Simulation summary

Formula  Symmetry  System  Functional  Remark  Result
rhombohedral ordered Ga0.8Al0.2Sb  R3m, No. 160  -  PBE+D3  -  electron effective mass 0.02 m_e
monoclinic AlGaS3  Cc, No. 9  (010) slab, 12.8 Å thick layer  PW91  doubtful: it includes the strain energy of another functional's geometry  surface energy σ 0.48 J/m^2